First-principles data

compound  case  theory  remark  Bader charge of Ar [e]  largest displacement of an atom of the glass [Å]  strain energy of the glass [eV]
GeO2 glass  one Ar atom, site of lowest insertion energy in one supercell, nearest atom of the unperturbed glass 3.15 Å from its center, tightest contact Ar–O 3.17 Å, thermal motion neglected  r2SCAN+rVV10  a learned potential made the glass  0.00  0.03  0.00